ZnFe$_{2}$ (#164)
functional: DFT (r2SCAN)
D$_{calc}$: 7.83 g cm⁻³
energy relative to the most stable decomposition products: 95 meV per atom
cohesive energy of the solid: 3.51 eV per atom
Fermi-level density of states: 0.70 per eV per atom

TiSc$_{2}$O$_{5}$ (#36)
functional: DFT (r2SCAN)
self-trapped electron level depth: 1.44 eV
self-trapping energy of the electron polaron: 0.58 eV
energy gain from electron self-localization on a metal or metalloid atom: 0.58 eV

TiRh$_{8}$Ga$_{7}$F$_{48}$ (#148)
functional: r2SCAN0
theoretical E$_{g}$: 3.15 eV

Zr2Ti2C3 (C2/m), (101) surface
functional: DFT (r2SCAN)
remark: on (101), O next to Ti, H to Ti and Zr
final-state energy for H$_{2}$O dissociation onto adjacent sites (r2SCAN): -3.35 eV